Computed values

CH3-terminated amorphous SiO2 (4.1 Si-CH3 nm⁻²), C atom (in a molecule with no bond to the surface; bonded to H and 2 N) of intact adsorbed imidazole, adsorbed at an areal density of 0.69/nm²; PBEsol ΔSCF on r2SCAN+rVV10 geometries (remark: its lab check passed, but had no case like this; one small patch, and a learned potential made the glass); EB(C 1s) (adsorbate-free surface E_vac = 0, calibrated to one experimental line) 290.50 eV
hydroxyl-covered monoclinic HfO2(-111) with OH densities of 2.3 nm⁻² (terminal) and 2.3 nm⁻² (bridging), surface O atom (bonded to Hf, and to Hf of the adsorbate; accepting an H bond from O; level with the adsorbate-free surface's top heavy atom) beside the adsorbed product of the step O-H* + HfCp(NMe2)3 → O-Hf(C5H5)(NMe2)2* + HNMe2, adsorbed at an areal density of 0.76/nm²; HSE06 ΔSCF on r2SCAN+rVV10 geometries (remark: its lab check passed, but had no case like this; the product may have lower forms); EB(O 1s) (adsorbate-free surface E_vac = 0, calibrated to one experimental line) 534.72 eV; O 1s core-level shift with respect to the substrate line -0.48 eV
bare (110) face of molybdenum, reaction Mo(cht)(CO)3 → Mo(cht)(CO)2* + CO* (Mo(cht)(CO)3 = tricarbonyl(cycloheptatriene)molybdenum) at a full inhibitor layer of trimethoxy(propyl)silane (bound by Si(nPr)(OMe)3 → SiC5H13O2* + CH2O* + ½ H2; 2.0 per nm²), less one molecule per cell,, supercell area of 1.54 nm²; r2SCAN+rVV10 (remark: not checked against measurements; a spectator ligand has slipped on or left its metal; an unconfirmed saddle; the inhibitors move aside, over an unknown barrier); energy of the transition state with respect to the separated reactants -5.96 eV; transition-state energy difference between the inhibited and uninhibited surfaces (inhibited − uninhibited, each at its best site) -0.36 eV
interstitial O at the asymmetric 22° grain boundary (10 -9 -1 7)/(5 -11 6 7) in hcp Ru, site ranked 3 of 136 from the most stable by a learned potential, 0.84 solute atoms per nm²; r2SCAN meta-GGA (remark: not checked against measurements; the solute changed the boundary's structure); E_seg relative to the most stable site in bulk Ru (negative if bound) -2.38 eV
4H-SiC in P63mc, interstitial Ti, with the pure elements as reservoirs; HSE06 hybrid DFT (remark: a lower state may be missing; a hybrid suits this metal reservoir poorly; not checked against measurements); E_f(q = 0, EF = E_VBM) 7.10 eV
isolated neutral W–Au atom pair, lowest electronic state found, relative to the separated-atom limit; scalar-relativistic PBE0 (remark: not checked against measurements; lacks spin-orbit coupling, which matters here); interatomic potential at 1.8 Å 6.378 eV; interatomic potential at 2 Å 0.815 eV; interatomic potential at 2.2 Å -1.452 eV; interatomic potential at 2.4 Å -2.205 eV
substitutional fluorine impurity (F_O) in low-density (5.53 g cm⁻³) amorphous InGaZnO4, O site, original bond lengths 1.87 Å (Ga) and 2.11, 2.24, 2.42 Å (In), Fermi energy at the CBM, relative to ½F2 and ½O2; HISS (remark: a learned potential made the glass; not checked against measurements; one site in one model; includes a lasting rearrangement of the glass); ΔEf (charge +1) -0.53 eV; ΔEf (charge -1) 0.72 eV
diamond cubic elemental silicon in Fd-3m, N_Si–Au_Si complex, charge +1, Cs symmetry, local vibrational mode: the highest of 2; PBEsol at r2SCAN's lattice; harmonic vibrational frequency (64-site supercell, single k-point) 627 cm-1
zinc-blende AlAs in F-43m, N on As's site, neutral, 1e20 defects/cm³; r2SCAN + T-matrix and Boltzmann transport (remark: this method missed its lab check); average defect scattering rate of 0.5 THz phonons from mass contrast alone 0.010 ns⁻¹; average defect scattering rate of 1 THz phonons from mass contrast alone 0.16 ns⁻¹; average defect scattering rate of 1.5 THz phonons from mass contrast alone 0.85 ns⁻¹; average defect scattering rate of 2 THz phonons from mass contrast alone 2.9 ns⁻¹; average defect scattering rate of 3 THz phonons from mass contrast alone 19 ns⁻¹; average defect scattering rate of 4 THz phonons from mass contrast alone 60 ns⁻¹
hcp cobalt metal in P63/mmc, V_Co–Mo_Co complex, in the energetically most favorable arrangement on its migration route; DFT (PBEsol) (remark: a rival form or path lies close; the same calculation in RPBE missed its lab check); lowest eigenvalue of the elastic dipole tensor (positive for lattice expansion) -3.6 eV; second-largest principal component of the elastic dipole tensor (positive if the defect expands the lattice) -1.8 eV; P1 (elastic dipole principal values ordered P1 ≥ P2 ≥ P3, positive for dilatation of the crystal) 0.7 eV
amorphous Si3N4 surface with 4.3 NH2 nm⁻² and 4.3 NH nm⁻², reaction N-H* + MoF6 → N-MoF5* + HF at a full inhibitor layer of acetic acid (bound by AcOH + NH2* → C2H3O2* + NH3; 4.3 per nm²), lateral cell area 1.16 nm², under 10 Pa of gas; transition-state theory on rev-vdW-DF2//r2SCAN+rVV10 (remark: not checked against measurements; its edge-sharing tetrahedra may be unusually reactive; one patch of a glass that a learned potential made; the slab has a lower form; with estimated vibrations); lg(r_net / s⁻¹) per site, competing pathways excluded, T = 250 °C -7.5; lg(r_net / s⁻¹) per site, competing pathways excluded, T = 400 °C -5.9; lg(r_net / s⁻¹) per site, competing pathways excluded, T = 550 °C -4.8